According to r2SCAN, a Ga atom (bonded to 4 O; 2.65 Å from the defect) at interstitial H (charge +1; as a hydroxyl; nearest metals In at 2.6 Å, Ga at 2.7 Å, In at 2.7 Å, In at 2.9 Å and In at 3.0 Å) in In-Ga-Zn oxide (amorphous, 3:1:1 metal atomic ratio) (remark: not checked against measurements; a learned potential made the glass; without the cell's charged background, about 0.2 eV higher per unit of positive charge; with the core hole its sign may differ) has an initial-state contribution to the Ga 1s binding energy shift from the average over Ga atoms in the defect-free film of 0.32 eV and a defect-induced initial-state shift in the Ga 1s binding energy of the same atom of 0.29 eV.

According to r2SCAN, a Ga atom (bonded to 4 O; 3.30 Å from the defect) at interstitial H (charge -1; as a hydroxyl; nearest metals In at 2.6 Å, In at 2.7 Å, In at 2.7 Å, In at 3.0 Å and In at 3.1 Å) in amorphous In-Ga-Zn oxide (In:Ga:Zn = 4:1:1) (remark: not checked against measurements; a learned potential made the glass; it may ionize in a larger cell; metals trap two of the electrons, and in HSE06 such forms are almost never as stable as charge +1; without the cell's charged background, about 0.2 eV higher per unit of positive charge; with the core hole its sign may differ) has an initial-state contribution to the Ga 1s binding energy shift from the average over Ga atoms in the defect-free film of -0.20 eV and a defect-induced initial-state shift in the Ga 1s binding energy of the same atom of -0.08 eV.